Formula; Symmetry; Functional; Result
Ba2Au6ZnGa; R-3m; r²SCAN; "interband contribution to ε2 at 3 eV 6.1; interband contribution to ε2 at 5 eV 4.9"
Al2WV3C2; P3m1, no. 156; r²SCAN; "dNN(V–C) 2.01 Å; dNN(W–C) 2.11 Å; dNN(V–Al) 2.72 Å"
RhCu3Ga3; P63/m; r²SCAN; "free-carrier plasma energy without interband screening 5.28 eV; minimum Drude plasma frequency over polarization directions 4.32 eV; lowest plasmon frequency 16.24 eV; plasmonic figure of merit −ε′/ε″ at 633 nm 0.18; solar absorptance αs (opaque) 37 %; luminous transmittance of a 10 nm thick film 28 %"
Sn3GaCu4Sr2; P-4m2, no. 115; r²SCAN; "dNN(Cu–Ga) 2.61 Å; dNN(Cu–Sn) 2.61 Å; dNN(Sr–Sn) 3.40 Å"